Computed values

Task: estimate the PBEsol result for NbNiTe$_{5}$ [Cmcm] (r2SCAN structure, axes a < b < c) (remark: without dispersion, so weakly bound layers or chains may lie too far apart).
Answer: ballistic conductance per unit area across the (111) plane 0.275 ×10¹⁵ S/m²

Q: What does HSE06 give for Hf9Ni11 [I4/m] (r2SCAN structure)?
A: The ballistic conductance per unit area across the (001) plane is 0.305 ×10¹⁵ S/m², the ballistic conductance per unit area across the (100) plane is 0.294 ×10¹⁵ S/m², the ballistic conductance per unit area across the (110) plane is 0.291 ×10¹⁵ S/m², the ballistic conductance per unit area across the (101) plane is 0.312 ×10¹⁵ S/m² and the ballistic conductance per unit area across the (111) plane is 0.309 ×10¹⁵ S/m².